* tetragonal WTeMo2O12 (space group P4), biaxially strained by -2.25% in the (100) plane: GLLB-SC (remark: doubtful) hole mass (harmonic mean over directions) 1.906 m_e
* tetragonal Cs4F2ICl (space group P4/mnc): GGA-PBEsol volume 35.8 Å³/atom